Computed values

When Mn4GaSiC2 (P-6m2) is calculated with DFT-r2SCAN (remark: metallic, and in good metals electrons carry most of the heat), the K/G is 2.07, the longitudinal speed of sound is 6.67 km/s, the vt is 3.61 km/s, the average sound speed v_avg is 4.03 km/s, the Debye temperature θD is 542 K and the minimum lattice thermal conductivity κ_min is 1.6 W/m-K.